Simulation summary

tetragonal Zr3Te2 (I4/mmm), Br_Te defect, sublattice concentration 1/10 by LDA → electronic density of states near the Fermi level (within about 0.4 eV) 0.720 states/eV per atom
orthorhombic CaAu2 (Imma), neutral V_Ca defect, simulation box of 24 atoms by r²SCAN → electronic density of states near the Fermi level (within about 0.4 eV) 0.289 states/eV per atom
tetragonal Sn2Si3C2Ge3 (I-4m2), In_Si defect (next to 4 C), sublattice concentration 1/15 by r2SCAN+SOC → electronic density of states near the Fermi level (within about 0.4 eV) 0.088 states/eV per atom
B2 PdAl by BEEF-vdW → electronic density of states near the Fermi level (within about 0.4 eV) 0.324 states/eV per atom
rhombohedral PtAgBi6 (R-3), Au_Ag defect, sublattice concentration 1/4 by HSE06 (remark: doubtful) → electronic density of states near the Fermi level (within about 0.4 eV) 0.389 states/eV per atom
Ba2Pd6AlAs (R-3m), Ga substituting for Al, 1 in 4 by WC → electronic density of states near the Fermi level (within about 0.4 eV) 0.374 states/eV per atom
MgSc2Ni (P4/mmm), Zn substituting for Mg, 1 in 8 by r2SCAN+SOC → electronic density of states near the Fermi level (within about 0.4 eV) 0.702 states/eV per atom
orthorhombic HfZr5AlSb2 (Amm2) by GGA-PBEsol → electronic density of states near the Fermi level (within about 0.4 eV) 0.490 states/eV per atom
orthorhombic Ru2NiAgAl6 (Amm2), neutral V_Ru defect (next to 1 Ag, 9 Al and 4 Ru), simulation box of 30 atoms by GGA-PBEsol → electronic density of states near the Fermi level (within about 0.4 eV) 0.269 states/eV per atom
La3Co3Sb (P63/m), Ge substituting for Sb, 1 in 4 by r2SCAN+rVV10 (remark: doubtful: the cells may differ in a second way, such as a distortion that only some of them made, so their differences needn't come from the stated change) → electronic density of states near the Fermi level (within about 0.4 eV) 0.824 states/eV per atom, spin polarisation near the Fermi level -32.88 %, total spin magnetic moment of the cell 11.26 Bohr magnetons, maximum atom-resolved spin moment 1.676 Bohr magnetons
orthorhombic NbWSSe3 (Pmn21), Cl_S defect, sublattice concentration 1/4 by OFR2 → electronic density of states near the Fermi level (within about 0.4 eV) 0.382 states/eV per atom
Pd2AuSi4 (R-3m), neutral Pd vacancy, 28-atom cell by vdW-DF2 → electronic density of states near the Fermi level (within about 0.4 eV) 0.327 states/eV per atom